First-principles data

| formula | symmetry | theory | remark | energy of mixing from Ta3In and Nb3In in the P4/mmm structure [meV/atom] |
|---|---|---|---|---|
| Ta3Nb3In2 | I4mm | vdW-DF-cx | doubtful: it includes the strain energy of another functional's geometry | -9.688 |